DFT results

* Sr3NbN3 in Cmcm: PET-OMat-S (machine-learned potential) formation energy from the elements -0.9 eV atom⁻¹
* Sn2In6Ag2AuCu5 in Fmm2: PBEsol theoretical band gap Eg 0.0 eV
* Ni2Co3Y in P6/mmm, spins up-up-down: r²SCAN magnetic moment 0.4 μB per atom
* SrAg2SnSe4 in I-42m: PET-OMat-S (machine-learned potential) mean atomic volume 28 Å^3/atom
* beta-oxygen (O): PBEsol+D3 mean atomic volume 15 Å^3/atom
* AlIn2PAs2 in P3m1, at 1.5 GPa: MS1 average electron effective mass 0.07 m₀
* Ta2Hf3N5 in C2/m: PET-OMAD-S (machine-learned potential) formation energy from the elements -1.6 eV atom⁻¹
* Zn3Hg3Se4Te2 in P3m1, -4.5% uniaxial strain along [0001], other dimensions held: HSEsol theoretical band gap Eg 0.6 eV